First-principles data

[transition-state theory on ωB97M-V//r2SCAN+rVV10] hydroxylated hexagonal La₂O₃(0001) slab with a surface OH concentration of 10.0 nm⁻², reaction SiMe3(NMe2) → SiMe3* + NMe2* (with further changes of bonds; SiMe3(NMe2) = (dimethylamino)trimethylsilane), 1.20 nm² surface unit cell, gas-phase pressure of 10 Pa (remark: r2SCAN+rVV10 missed its lab check on sticking probabilities; other bonds change too; the slab has a lower form; the surface has many forms, and lower ones may exist; with estimated vibrations): log10 of the net turnover frequency in s⁻¹ at 150 °C, neglecting competing reactions = -7.8, log10 of the net turnover frequency in s⁻¹ at 250 °C, neglecting competing reactions = -6.9, log10 of the net turnover frequency in s⁻¹ at 350 °C, neglecting competing reactions = -6.3, log10 of the net turnover frequency in s⁻¹ at 450 °C, neglecting competing reactions = -5.9
[r2SCAN on r2SCAN+rVV10 geometries] bare RuAl(110), surface Ru atom (bonded to H, 6 Al and 4 Ru, and to C of the adsorbate; 0.1 Å above the adsorbate-free surface's top heavy atom) beside reacted SiMe3(OMe) (split into C3H9OSi (on Al and Ru) and CH3 (on Al and Ru)), coverage 1.00 per nm² (remark: other products may be lower): Bader effective charge of ruthenium in the ground state = -1.56 e, final-state Bader charge of Ru, including the core-hole charge = -1.43 e
[r²SCAN] amorphous-phase Ga₂O₃, O atom (bonded to 3 Ga; 3.71 Å from the defect) at an O vacancy (charge +2; the missing O was bonded to 3 Ga; nearest metals Ga at 2.4 Å, Ga at 2.5 Å, Ga at 2.6 Å, Ga at 3.5 Å and Ga at 3.5 Å) (remark: not checked against measurements; a learned potential made the glass; includes a lasting rearrangement of the glass; without the cell's charged background, about 0.2 eV higher per unit of positive charge; with the core hole its sign may differ): O 1s binding energy shift in the initial-state approximation, relative to the O mean in the pristine film = 0.09 eV, O 1s BE shift (initial state only, same atom, defective minus pristine) = -0.10 eV
[DD-r2SCAN] monoclinic HfO2 in P21/c, interstitial Hf, in its lowest form at each charge (remark: not checked against measurements): Ω_rel for q = +3 with EF at the valence-band maximum = 17.6 Å^3, V_rel (q = +3, EF = CBM) = 21.4 Å^3